Computed values

At the DFT (PBEsol) level, Cs6OTe2 (space group P-3m1) shows a mean electronic relative permittivity of 4.660, a mean lattice thermal conductivity at 300 K of 0.292 W/(m K), a lattice thermal conductivity across the c axis at 300 K of 0.316 W/(m K), a lattice thermal conductivity along the c axis at 300 K of 0.246 W/(m K), a mean lattice thermal conductivity at 300 K with a single isotope of each element of 0.293 W/(m K) and a long-wavelength refractive index (mean over directions) of 2.159. According to r²SCAN+D3(BJ), Ca2Sn3O8 (space group C2/m) (-1% uniaxial strain along [010]) has a mean electronic relative permittivity of 3.435 and a long-wavelength refractive index (mean over directions) of 1.853. At the r²SCAN+D3(BJ) level, LiIrSe2 (space group R-3m) (on the lattice of LiIrS2) (remark: doubtful) shows a mean electronic relative permittivity of 12.98 and a long-wavelength refractive index (mean over directions) of 3.603. According to DFT (r2SCAN), Na$_2$YAgI$_5$Br (space group P1) has a mean electronic relative permittivity of 3.566 and a long-wavelength refractive index (mean over directions) of 1.888.